DFT-PBE run on monoclinic AlGaO3 (#12) (remark: doubtful: it includes the strain energy of another functional's geometry) finished: excess enthalpy over a mechanical mixture of C2/m Ga2O3 and C2/m Al2O3 = -6.401 meV/atom
PBE+D3(BJ) run on AlGa3O6 (Cm) (remark: doubtful: it includes the strain energy of another functional's geometry) finished: excess enthalpy over a mechanical mixture of C2/m Ga2O3 and C2/m Al2O3 = 1.196 meV/atom
MACE-MPA-0 (machine-learned potential) run on ordered Al1.5Ga0.5O3 (#8) finished: excess enthalpy over a mechanical mixture of C2/m Ga2O3 and C2/m Al2O3 = 15.10 meV/atom